GeS2 [No. 43], indium substitutional on germanium (In_Ge) (site 1 of 2), site fraction 1/12 by r2SCAN+D3(BJ) => net magnetic moment of the simulation cell (spin only) 0.997 Bohr magnetons, maximum spin magnetic moment on a single atom 0.099 Bohr magnetons
yttrium palladium zinc silicide Y2Pd4ZnSi3 [No. 115], silver substitutional on zinc (Ag_Zn), site fraction 1/4 by DFT (LDA) => density of electronic states g(E) within roughly 0.4 eV on either side of the Fermi level 0.570 states/eV per atom
rhodium palladium antimonide Rh2PdSb [No. 139], neutral vacant rhodium site (Va_Rh), 32-atom host supercell by DFT (r2SCAN) => avg. 1NN radial relaxation around the defect (+ outward, − inward) -0.064 Å, maximum host-atom displacement 0.255 Å
tantalum niobium tungsten carbide Ta2NbW3C6 [No. 8], molybdenum substitutional on tungsten (Mo_W) (site 2 of 3), site fraction 1/6 by MS-PBEl => density of electronic states g(E) within roughly 0.4 eV on either side of the Fermi level 0.503 states/eV per atom
Ba2LaFeO6 [Fm-3m] by vdW-DF-cx (remark: not the ground state) => theoretical widest gap in the density of states around E_F 0.422 eV, theoretical HOMO-LUMO energy gap ΔE_HL 0.422 eV
Hf3Ta3Zr2V [R3] by PET-OMat-S (machine-learned potential) => ΔH_f 0.1 eV per atom
Ti-Co-Al compound Ti4CoAl3 [No. 8] by r2SCAN+rVV10 => density of electronic states g(E) within roughly 0.2 eV on either side of the Fermi level 0.874 states/eV per atom
Mg3TaPd4 [P4/mmm] by DFT (r2SCAN) => a-axis lattice constant 2.953 Å, unit-cell edge length c 14.44 Å
Nb-W-Ir compound Nb6WIr [No. 38], vanadium substitutional on niobium (site 1 of 4), site fraction 1/24 by hybrid DFT (HSE06) => density of electronic states g(E) within roughly 0.4 eV on either side of the Fermi level 0.587 states/eV per atom
silver copper fluoride AgCuF3 [No. 62], (001) surface, film thickness 8.3 Å by DFT-PBEsol => workfunction 6.3 eV
zinc aluminum oxide Zn3Al2O6 [No. 160] by hybrid DFT (HSE06) => theoretical widest gap in the density of states around E_F 3.503 eV, theoretical HOMO-LUMO energy gap ΔE_HL 3.503 eV
MgCd2ZnTe2S2 [Cmm2] by SCAN+rVV10 (remark: doubtful) => m_h* (harmonic average over directions) 0.308 m_0
PdSnSe4 [C2/m], sheet, 1 layer by SCAN+rVV10 => theoretical minimum direct band gap 0.908 eV
Sc-Ag-Zn-Al compound Sc4Ag2ZnAl [No. 166], neutral silver-on-zinc antisite (Ag_Zn), supercell size: 32 atoms, reference: pure elements by DFT-PBEsol => energy of formation 0.1 eV
V-Mo compound VMo4 [No. 12], (001) surface, film thickness 10.7 Å by DFT (r2SCAN) => mean NN distance 2.564 Å, height difference between the highest and lowest nuclei in the film 9.616 Å, minimum interatomic distance 2.436 Å
W-Mn-Pt compound WMn2Pt9 [No. 123], neutral vacant platinum site (Va_Pt) (site 1 of 4), 24-atom host supercell by DFT (r2SCAN) => avg. 1NN radial relaxation around the defect (+ outward, − inward) -0.061 Å, maximum host-atom displacement 0.098 Å